Simulation summary

formula  case  functional  remark  result
Si(100) slab with I surface coverage of 5.1 atoms per square nanometre, built from the bare p(2×2) surface with buckled dimers  reaction HI(g) → I(surface) + 1/2 H2(g), 1.18 nm² cell  r2SCAN+rVV10  this method missed its lab check on metals  mean reaction energy (from zero up to this coverage) -1.94 eV
S adsorbed on clean ZrN(100), coverage 7.2 nm⁻²  reaction S(g) → S(surface), 0.84 nm² cell  rev-vdW-DF2//r2SCAN+rVV10  not checked against measurements; a rebuilt layer, which a real surface needn't reach; the slab may be too thin  mean reaction energy (from zero up to this coverage) -4.69 eV
cubic TaN(100) + 15.6 F/nm² (adsorbed on the bare surface)  reaction 1/2 F2(g) → F(surface), 0.77 nm² cell  RPBE//r2SCAN+rVV10  not checked against measurements; a rebuilt layer, which a real surface needn't reach; r2SCAN+rVV10's magnetism here may be an artefact; the slab may be too thin; the starting surface has a lower form  mean reaction energy (from zero up to this coverage) -4.25 eV; mean reaction energy (from 10.4 per nm² up to this coverage) -4.55 eV
I-covered Ru(10-10) at a coverage of 1.1 I atoms/nm², starting from the clean surface  reaction I(g) → I(surface), 0.92 nm² cell  RPBE//r2SCAN+rVV10  r2SCAN+rVV10 missed its lab check; r2SCAN+rVV10's magnetism here may be an artefact  mean reaction energy (from zero up to this coverage) -2.90 eV
(010) surface of NiSi (indexed in Pnma with b as the shortest axis), initially clean, following adsorption of 3.5 oxygen atoms per nm²  reaction O(g) → O(surface), 1.13 nm² cell  rev-vdW-DF2//r2SCAN+rVV10  not checked against measurements; a rebuilt layer, which a real surface needn't reach; the starting surface has a lower form  mean reaction energy (from zero up to this coverage) -6.81 eV
initially bare Co(0001), after adsorbing 4.8 H per nm²  reaction H(g) → H(surface), 0.63 nm² cell  rev-vdW-DF2//r2SCAN+rVV10  r2SCAN+rVV10 missed its lab check  mean reaction energy (from zero up to this coverage) -2.95 eV
rearranged form of hydroxylated tetragonal SrTiO3(001), SrO-ended, with OH that bridge two Sr and lattice OH, after replacing 1.7 OH per nm² by F  reaction OH(surface) + HF(g) → F(surface) + H2O(g), 1.21 nm² cell  RPA@PBEsol//r2SCAN+rVV10  not checked against measurements  mean reaction energy (from zero up to this coverage) -0.77 eV
rearranged form of bare β-Si3N4(0001), after adsorbing 0.7 HF per nm²  reaction HF(g) → HF(surface, split or whole), 1.50 nm² cell  RPA@PBEsol//r2SCAN+rVV10  not checked against measurements; its edge-sharing tetrahedra may be unusually reactive  mean reaction energy (from zero up to this coverage) -4.12 eV
GaN(10-10) with one OH on each top Ga and one H on each top N, after adsorption of 2.0 HCl per nm²  reaction HCl(g) → HCl(surface, split or whole), 0.99 nm² cell  HSE06//r2SCAN+rVV10  not checked against measurements  mean reaction energy (from zero up to this coverage) -0.94 eV; mean reaction energy (from 1.0 per nm² up to this coverage) -0.63 eV
OH/H-terminated Ge(100)-(2×1), one OH and one H per dimer with the OH all on one side of the row, with 2.3 OH per nm² replaced by Cl  reaction OH(surface) + HCl(g) → Cl(surface) + H2O(g), 1.28 nm² cell  RPA@PBEsol//r2SCAN+rVV10  r2SCAN+rVV10 missed its lab check on metals  mean reaction energy (from zero up to this coverage) -0.60 eV
F-covered Au(111) at a coverage of 27.5 F atoms/nm², starting from the clean surface  reaction HF(g) → F(surface) + 1/2 H2(g), 0.87 nm² cell  r2SCAN+rVV10  this method missed its lab check; a rebuilt layer, which a real surface needn't reach  mean reaction energy (from zero up to this coverage) 1.12 eV
H-capped 4H-SiC(000-1) with 3.1 H per nm² swapped for I (one H on every top C before exchange)  reaction H(surface) + HI(g) → I(surface) + H2(g), 0.98 nm² cell  RPBE//r2SCAN+rVV10  r2SCAN+rVV10 missed its lab check on metals; on the hexagonally stacked one of this polytype's two terraces  mean reaction energy (from zero up to this coverage) 0.73 eV; mean reaction energy (from 1.0 per nm² up to this coverage) 0.75 eV
H adsorbed on clean NbN(100), coverage 20.6 nm⁻²  reaction 1/2 H2(g) → H(surface), 0.78 nm² cell  r2SCAN+rVV10  not checked against measurements; a rebuilt layer, which a real surface needn't reach  mean reaction energy (from zero up to this coverage) -0.16 eV; mean reaction energy (from 15.5 per nm² up to this coverage) -0.21 eV
S-covered Nb(110) at a coverage of 1.1 S atoms/nm², starting from the clean surface  reaction S(g) → S(surface), 0.92 nm² cell  r2SCAN+rVV10  this method missed its lab check  mean reaction energy (from zero up to this coverage) -6.85 eV
initially bare monoclinic WO3(001), after replacing 3.7 O per nm² by 2 F each  reaction O(surface) + F2(g) → 2 F(surface) + 1/2 O2(g), 1.08 nm² cell  rev-vdW-DF2//r2SCAN+rVV10  not checked against measurements; a rebuilt layer, which a real surface needn't reach  mean reaction energy (from zero up to this coverage) -3.75 eV